Calculated properties

Calculations on MnFeHfGe2 (space group I-4m2) with PBEsol yield a density of 9.909 g/cm³, a mean distance to the nearest neighbour of 2.454 Å, a lattice constant a of 3.732 Å, a lattice constant c of 10.46 Å and a mean distance from the Ge site to its 5 nearest neighbours of 2.353 Å.
Calculations on LaLiCu2Ni2 (space group P-3m1, no. 164) with r²SCAN yield a density of 6.888 g/cm³, a mean distance to the nearest neighbour of 2.510 Å, a lattice constant a of 4.046 Å, a lattice constant c of 6.636 Å and a mean distance from the Li site to its 12 nearest neighbours of 2.644 Å.
Calculations on Ta3As2 (space group P4/m, no. 83) with r²SCAN yield a density of 13.52 g/cm³, a mean distance to the nearest neighbour of 2.609 Å, a lattice constant a of 9.931 Å, a lattice constant c of 3.452 Å and a mean distance from the Ta site to its first shell of neighbours of 2.758 Å.
Calculations on Ti2AlC (space group R3m, no. 160) with r²SCAN yield a density of 4.035 g/cm³, a mean distance to the nearest neighbour of 2.297 Å, a lattice constant a of 3.049 Å, a lattice constant c of 20.66 Å and a mean distance from the Al site to its 13 nearest neighbours of 3.009 Å. In the lab, Ti2AlC (211 MAX phase, P63/mmc) shows a density of 4.1 g/cm³.
With r²SCAN, we obtain for YHfPt2 (space group P4/mmm, no. 123) a density of 13.79 g/cm³, a mean distance to the nearest neighbour of 2.880 Å, a lattice constant a of 3.334 Å, a lattice constant c of 7.126 Å and a mean distance from the Pt site to its 13 nearest neighbours of 3.081 Å.
With r²SCAN, we obtain for BaCdNH (space group P6_3mc, no. 186) a density of 5.804 g/cm³, a mean distance to the nearest neighbour of 2.186 Å, a lattice constant a of 3.838 Å and a lattice constant c of 11.88 Å.
Calculations on ordered HgGe0.5Si0.5As2 (space group Fmm2, no. 42) with PBEsol yield a density of 6.695 g/cm³ and a mean distance to the nearest neighbour of 2.469 Å.
With PBEsol, we obtain for TbFe4Au (space group F-43m, no. 216) a density of 11.35 g/cm³, a mean distance to the nearest neighbour of 2.601 Å, a lattice constant a of 6.972 Å and a mean distance from the Fe site to its 6 nearest neighbours of 2.465 Å.
Calculations on Sc5SbS4Te5 (space group P3m1, no. 156) with r2SCAN+D3(BJ) yield a density of 4.664 g/cm³, a mean distance to the nearest neighbour of 2.726 Å, a lattice constant a of 3.970 Å, a lattice constant c of 29.03 Å and a mean distance from the Sc site to its first shell of neighbours of 2.706 Å.
With r²SCAN, we obtain for ordered Zr0.5Ti0.5Ta6W (space group Fm-3, no. 202) (uniaxially strained by +2% along [110]) a density of 15.13 g/cm³, a mean distance to the nearest neighbour of 2.693 Å, a shortest distance from W to its first shell of neighbours of 2.909 Å, a longest distance from W to its first shell of neighbours of 3.001 Å and a mean transverse strain of -0.752 %.
With r²SCAN, we obtain for Ru6In5Sn (space group Cmmm) a density of 10.91 g/cm³, a mean distance to the nearest neighbour of 2.755 Å, a lattice constant a of 4.532 Å, a lattice constant b of 13.60 Å, a lattice constant c of 6.414 Å and a mean distance from the In site to its first shell of neighbours of 2.878 Å.
Calculations on KCoGaF6 (space group P312, no. 149) with r²SCAN yield a density of 3.451 g/cm³, a mean distance to the nearest neighbour of 2.004 Å, a lattice constant a of 5.265 Å, a lattice constant c of 5.647 Å and a mean distance from the Co site to its 4 nearest neighbours of 2.035 Å.
Calculations on PtPdSb4 (space group Imma, no. 74) with r²SCAN yield a density of 9.136 g/cm³, a mean distance to the nearest neighbour of 2.850 Å, a lattice constant a of 9.327 Å, a lattice constant b of 13.17 Å and a lattice constant c of 9.332 Å.
Calculations on RhFeP2 (space group P2_1/m, no. 11) with PBEsol yield a density of 7.479 g/cm³, a mean distance to the nearest neighbour of 2.242 Å, a lattice constant a of 5.197 Å, a lattice constant b of 3.302 Å, a lattice constant c of 5.712 Å and a β of the conventional cell of 90.54 °.
With HSE06, we obtain for BaPd2Te4 (space group P21/m) a density of 6.444 g/cm³, a mean distance to the nearest neighbour of 2.754 Å, a lattice constant a of 7.346 Å, a lattice constant b of 7.691 Å, a lattice constant c of 8.209 Å and a β of the conventional cell of 107.0 °.
Calculations on Nb2MoN3 (space group I4/mmm) with PBEsol yield a density of 8.692 g/cm³, a mean distance to the nearest neighbour of 2.144 Å, a lattice constant a of 3.079 Å, a lattice constant c of 13.05 Å and a mean distance from the Mo site to its 6 nearest neighbours of 2.181 Å.
Calculations on C2H8AtN (space group C2/m, no. 12) with HSE06+D3 yield a density of 2.991 g/cm³, a mean distance to the nearest neighbour of 1.199 Å, a lattice constant a of 10.94 Å, a lattice constant b of 9.978 Å, a lattice constant c of 5.511 Å and a β of the conventional cell of 109.0 °.
With r²SCAN, we obtain for FeRh4AgGa2 (space group P4/mmm, no. 123) a density of 10.59 g/cm³, a mean distance to the nearest neighbour of 2.605 Å, a lattice constant a of 4.252 Å, a lattice constant c of 6.199 Å and a mean distance from the Ag site to its 8 nearest neighbours of 2.685 Å.
With r2SCAN+D3(BJ), we obtain for HfTi2SSe5 (space group P3m1, no. 156) a density of 5.755 g/cm³, a mean distance to the nearest neighbour of 2.559 Å, a lattice constant a of 3.595 Å, a lattice constant c of 18.08 Å and a mean distance from the Ti site to its 6 nearest neighbours of 2.536 Å.
Calculations on FeNiS (space group P-3m1, no. 164) with rev-vdW-DF2 yield a density of 6.421 g/cm³, a mean distance to the nearest neighbour of 2.166 Å, a lattice constant a of 3.731 Å, a lattice constant c of 6.291 Å and a mean distance from the S site to its 7 nearest neighbours of 2.225 Å.
Calculations on AsF3 (space group Ama2, no. 40) with HSE06+D3 yield a density of 3.196 g/cm³, a mean distance to the nearest neighbour of 1.748 Å and a lattice constant a of 7.195 Å.
With r²SCAN, we obtain for CoCu7 (space group P-6m2, no. 187) a density of 9.111 g/cm³, a mean distance to the nearest neighbour of 2.519 Å, a lattice constant a of 5.047 Å, a lattice constant c of 4.162 Å and a mean distance from the Co site to its 12 nearest neighbours of 2.531 Å.
Calculations on SrZn2Te3 (space group P-3m1) with r²SCAN yield a density of 5.961 g/cm³, a mean distance to the nearest neighbour of 2.964 Å, a lattice constant a of 4.258 Å, a lattice constant c of 10.66 Å and a mean distance from the Zn site to its 6 nearest neighbours of 2.923 Å.
Calculations on CdCoO2 (space group P4/nmm) with r²SCAN (remark: not the ground state) yield a density of 7.427 g/cm³, a mean distance to the nearest neighbour of 2.078 Å, a lattice constant a of 3.197 Å, a lattice constant c of 8.897 Å and a mean distance from the Co site to its 6 nearest neighbours of 2.192 Å.